Mo₃WN₄ [Pmm2, no. 25] was studied in LDA+SOC, where its average DOS within approximately ±0.2 eV of the Fermi level equals 0.549 states/eV per atom.

Within GGA-PBEsol, InAlSb2 [C222] (on the lattice of InGaSb2) is found to have an average DOS within approximately ±0.2 eV of the Fermi level of 0.374 states/eV per atom and a Fermi velocity averaged over the Fermi surface of 10.30 10⁵ m/s.

Within HSE, AgZn₂Nb [P4/mmm, no. 123] (lattice fixed to that of NbAu₂Ag) is found to have an average DOS within approximately ±0.2 eV of the Fermi level of 0.322 states/eV per atom and a Fermi velocity averaged over the Fermi surface of 6.758 10⁵ m/s.

CaHfSb2 [R3m] (on the lattice of CaTiSb2) was studied in HSE12, where its average DOS within approximately ±0.2 eV of the Fermi level equals 0.173 states/eV per atom and its Fermi velocity averaged over the Fermi surface equals 6.496 10⁵ m/s.

Pb2ZnSnTe4 [R-3m] was studied in LDA, where its average DOS within approximately ±0.2 eV of the Fermi level equals 0.113 states/eV per atom, its Hill-averaged shear modulus GH equals 15.16 GPa, its Hill Young's modulus EH equals 41.45 GPa, its elastic constant C11 equals 67.08 GPa, its elastic constant C12 equals 46.26 GPa and its elastic constant C13 equals 41.88 GPa.

Within r²SCAN, Au₂Ag [C2/m, no. 12] is found to have an average DOS within approximately ±0.2 eV of the Fermi level of 0.258 states/eV per atom.

Within GGA-PBEsol, Al₂B [P6₃/mmc, no. 194] (remark: doubtful) is found to have an average DOS within approximately ±0.2 eV of the Fermi level of 0.406 states/eV per atom.

MoTa [C2/m, no. 12] was studied in r²SCAN, where its average DOS within approximately ±0.2 eV of the Fermi level equals 0.622 states/eV per atom, its free-carrier plasma energy averaged over all directions equals 6.256 eV and its orientation-averaged ρλ product equals 8.729 10⁻¹⁶ Ω m².